Task: estimate the AM05 result for LiYNiSi (space group F-43m) (on the lattice of LiYPdSi).
Answer: magnetic moment per atom 0.00 μB per atom

Task: estimate the HSE06 hybrid DFT result for Fe5W3 (space group P4/mmm).
Answer: magnetic moment per atom 1.40 μB per atom

Task: estimate the HSE06 hybrid DFT result for MoFr2OI5 (space group I4mm) (ε_[110] = -1.5%, uniaxial) (remark: not the ground state).
Answer: magnetic moment per atom 0.11 μB per atom

Task: estimate the WC result for Co2CdMgO4 (space group R3m) (remark: not the ground state).
Answer: magnetic moment per atom 0.75 μB per atom

Q: What does HSE06 hybrid DFT give for Zn2FePd3 (space group P4/mmm)?
A: The magnetic moment per atom is 0.60 μB per atom.

Task: estimate the PBEsol+U result for Fr2MoCuI6 (space group Fm-3m) (at 0.5 GPa) (remark: not the ground state).
Answer: magnetic moment per atom 0.30 μB per atom

Task: estimate the r2SCAN meta-GGA result for orthorhombic copper metagermanate (ε_[010] = -0.5%, uniaxial) (remark: not the ground state).
Answer: magnetic moment per atom 0.20 μB per atom

Q: What does r2SCAN meta-GGA give for InNdO (space group P4/nmm)?
A: The magnetic moment per atom is 1.12 μB per atom.